Crystal  Symmetry  System  Method  Product of bulk resistivity and electron mean free path for current along a, with constant mean free path [×10⁻¹⁶ Ω m²]  ρ₀λ product along c (constant mean free path approximation) [×10⁻¹⁶ Ω m²]  ρλ product (constant mean free path, from the direction-averaged conductivity) [×10⁻¹⁶ Ω m²]
LaCu₂  P6/mmm  r2SCAN-optimized geometry  DFT-HSE06  10.0  16.2  11.5